First-principles data

compound & space group & system & theory & NH$_3$ adsorption energy (HSE06+D4) [eV] \\
\hline
Mg2BeZn3P4 & P-3m1 & (0001) surface & the study of adsorption in HSE06+D4 (starting from r2SCAN's structures) & -1.16 \\